Computed values

1. Ti-W-In compound Ti₂WIn (P4/mmm), neutral V_Ti, 32-site supercell: HSE06 near-Fermi-level density of states (DOS, window half-width ≈ 0.4 eV) 0.463 states/eV per atom
2. Sr-Pt-Cu compound SrPtCu₄ (P-6m2), Na_Sr, 1/6 substitution: PBEsol near-Fermi-level density of states (DOS, window half-width ≈ 0.4 eV) 0.279 states/eV per atom
3. zirconium tungsten molybdenum sulfide ZrWMo₂S₈ (P-6m2), Se_S (site 1 of 4), 1/24 substitution: HSE06+D3(BJ) (remark: doubtful: the cells may differ in a second way, such as a distortion that only some of them made, so their differences needn't come from the stated change) near-Fermi-level density of states (DOS, window half-width ≈ 0.4 eV) 0.090 states/eV per atom
4. Y₈GeAs₃Te₃ (R-3m): PBEsol near-Fermi-level density of states (DOS, window half-width ≈ 0.4 eV) 0.438 states/eV per atom
5. tantalum iridium germanide TaIrGe (P-43m): PBEsol (remark: doubtful: the average over energy may be far from the value at the Fermi level itself, and can even change the other way) near-Fermi-level density of states (DOS, window half-width ≈ 0.4 eV) 0.437 states/eV per atom
6. calcium iron nitride Ca₂FeN₂ (C2/m): MS0 (remark: not the ground state) near-Fermi-level density of states (DOS, window half-width ≈ 0.4 eV) 0.192 states/eV per atom, spin polarization ratio near the Fermi energy -17.22 %, maximum spin magnetic moment on a single atom 1.668 Bohr magnetons
7. Ni-Cu-In compound Ni₂CuIn₂ (P-3m1), Mn_Cu, 1/6 substitution: r²SCAN near-Fermi-level density of states (DOS, window half-width ≈ 0.4 eV) 0.536 states/eV per atom, spin polarization ratio near the Fermi energy -1.26 %, net spin magnetisation per cell 4.429 Bohr magnetons, maximum spin magnetic moment on a single atom 3.954 Bohr magnetons
8. Ti-W-Ni compound Ti₂WNi (P4/mmm): HSE06 near-Fermi-level density of states (DOS, window half-width ≈ 0.4 eV) 0.641 states/eV per atom
9. hafnium telluride HfTe₃ (P2₁/m), Ti_Hf, 1/8 substitution: r²SCAN near-Fermi-level density of states (DOS, window half-width ≈ 0.4 eV) 0.292 states/eV per atom
10. Zr2N2Te (P-3m1), neutral Te vacancy, 30-atom cell: SCAN+rVV10 near-Fermi-level density of states (DOS, window half-width ≈ 0.4 eV) 0.189 states/eV per atom
11. Ni-Au-Cu compound NiAu₅Cu₆ (Cmmm), neutral V_Au (site 1 of 3), 36-site supercell: r²SCAN near-Fermi-level density of states (DOS, window half-width ≈ 0.4 eV) 0.348 states/eV per atom
12. hafnium ruthenium nickel silicide HfRuNiSi₂ (I-4m2), neutral Ni_Hf, 25-site supercell: HSE06 near-Fermi-level density of states (DOS, window half-width ≈ 0.4 eV) 0.312 states/eV per atom
13. Co-Cu-In compound CoCuIn₂ (P6/mmm), neutral In_Co, 36-site supercell: r2SCAN+rVV10 near-Fermi-level density of states (DOS, window half-width ≈ 0.4 eV) 0.375 states/eV per atom, spin polarization ratio near the Fermi energy -22.21 %, net spin magnetisation per cell 11.07 Bohr magnetons, maximum spin magnetic moment on a single atom 1.589 Bohr magnetons
14. Sc-Rh-Pt-In compound ScRh₂Pt₂In₃ (Cm): r²SCAN (remark: doubtful: the cells may differ in a second way, such as a distortion that only some of them made, so their differences needn't come from the stated change) near-Fermi-level density of states (DOS, window half-width ≈ 0.4 eV) 0.373 states/eV per atom
15. mercury phosphide HgP₂ (P-3m1), S_P, 1/18 substitution: rVV10 near-Fermi-level density of states (DOS, window half-width ≈ 0.4 eV) 0.190 states/eV per atom
16. Au-Cu compound Au₂Cu (I4/mmm), Cd_Au, 1/18 substitution: PBEsol (remark: doubtful: the cells may differ in a second way, such as a distortion that only some of them made, so their differences needn't come from the stated change) near-Fermi-level density of states (DOS, window half-width ≈ 0.4 eV) 0.278 states/eV per atom
17. nickel copper germanide Ni₆CuGe (P-6m2), Fe_Ni (site 1 of 2), 1/18 substitution: HSE06 (remark: doubtful: the cells may be in different spin or electronic states, so their differences needn't come from the stated change) near-Fermi-level density of states (DOS, window half-width ≈ 0.4 eV) 0.281 states/eV per atom, spin polarization ratio near the Fermi energy -20.60 %, net spin magnetisation per cell 15.68 Bohr magnetons, maximum spin magnetic moment on a single atom 3.407 Bohr magnetons
18. Eu-Cd-Sn compound EuCdSn (P6₃mc): r²SCAN (remark: doubtful) near-Fermi-level density of states (DOS, window half-width ≈ 0.4 eV) 1.372 states/eV per atom
19. Pt₄S₃Se₅ (Pm): LDA near-Fermi-level density of states (DOS, window half-width ≈ 0.4 eV) 0.170 states/eV per atom
20. Zr-Ag-Al compound Zr₁₂AgAl₃ (P4/mmm), neutral V_Zr (site 2 of 5), 32-site supercell: r²SCAN near-Fermi-level density of states (DOS, window half-width ≈ 0.4 eV) 0.895 states/eV per atom
21. Zr₅Te₂S₂ (C2/m): r²SCAN near-Fermi-level density of states (DOS, window half-width ≈ 0.4 eV) 0.599 states/eV per atom, enthalpy of mixing ΔH_mix from the I4/m end members Zr₅Te₄ and Zr₅S₄ -10.61 meV atom⁻¹
22. Nb2MoSe2Te4 (P3m1), S substituting for Te (site 3 of 4), 1 in 16: HSE06 (remark: doubtful: the cells may differ in a second way, such as a distortion that only some of them made, so their differences needn't come from the stated change) near-Fermi-level density of states (DOS, window half-width ≈ 0.4 eV) 0.442 states/eV per atom
23. Ba-Rh-Cu compound BaRhCu₂ (R3m), neutral V_Rh, 32-site supercell: r²SCAN (remark: doubtful: the average over energy may be far from the value at the Fermi level itself, and can even change the other way) near-Fermi-level density of states (DOS, window half-width ≈ 0.4 eV) 0.516 states/eV per atom
24. tantalum selenide Ta₂Se (P4/nmm): r2SCAN+D3(BJ) near-Fermi-level density of states (DOS, window half-width ≈ 0.4 eV) 0.555 states/eV per atom
25. L12 Fe₃Ge, Bi_Fe, 4.17% Bi-doped: r²SCAN near-Fermi-level density of states (DOS, window half-width ≈ 0.4 eV) 0.495 states/eV per atom, spin polarization ratio near the Fermi energy -25.82 %, net spin magnetisation per cell 61.49 Bohr magnetons, maximum spin magnetic moment on a single atom 2.862 Bohr magnetons
26. Ge6C (R3m), neutral Ge vacancy (site 2 of 12), 42-atom cell: GFN1-xTB (tight binding) (remark: doubtful: this method may have relaxed the cell to another structure than the given one) near-Fermi-level density of states (DOS, window half-width ≈ 0.4 eV) 0.277 states/eV per atom
27. Sr-Pt-Ga compound SrPt₆Ga₄ (P-6m2), neutral Cᵢ, 33-site supercell: PBEsol near-Fermi-level density of states (DOS, window half-width ≈ 0.4 eV) 0.374 states/eV per atom
28. Ru-Cu-Al compound RuCu₄Al₅ (Cm), neutral Cu_Al (next to 3 Al, 7 Cu and 1 Ru), 30-site supercell: r²SCAN near-Fermi-level density of states (DOS, window half-width ≈ 0.4 eV) 0.335 states/eV per atom
29. MnNi7 (Fm-3m): r²SCAN near-Fermi-level density of states (DOS, window half-width ≈ 0.4 eV) 0.914 states/eV per atom, spin polarization ratio near the Fermi energy -65.12 %, maximum spin magnetic moment on a single atom 3.586 Bohr magnetons
30. SrPtGa3 (C2/c), Si substituting for Ga (5-fold site), 1 in 18: PBEsol near-Fermi-level density of states (DOS, window half-width ≈ 0.4 eV) 0.329 states/eV per atom
31. Mg-La-Pt-Zn compound MgLa₂Pt₃Zn₄ (C222), Ag_Zn (site 1 of 3), 1/12 substitution: r²SCAN near-Fermi-level density of states (DOS, window half-width ≈ 0.4 eV) 0.483 states/eV per atom
32. RuIr3Co3 (P63/m), Fe substituting for Ru, 1 in 4: r²SCAN near-Fermi-level density of states (DOS, window half-width ≈ 0.4 eV) 1.057 states/eV per atom, spin polarization ratio near the Fermi energy -4.75 %, maximum spin magnetic moment on a single atom 3.152 Bohr magnetons